First-principles data

Q: What does HSE06 give for S on Si's site next to interstitial Cl in diamond cubic Si (Fd-3m) (charge 0, spin 1/2, about Cs symmetry, nucleus: Si with 1 Cl at 2.09 Å and 3 Si at 2.32 to 2.34 Å, 4.77 Å from the atom with the most spin) (remark: the isotropic part lacks core polarization)?
A: The smallest-magnitude principal value of the ²⁹Si hyperfine tensor is -9.19 MHz, the middle principal silicon-29 HFC value by magnitude is -9.29 MHz and the ²⁹Si principal hyperfine coupling constant of largest magnitude is -28.6 MHz.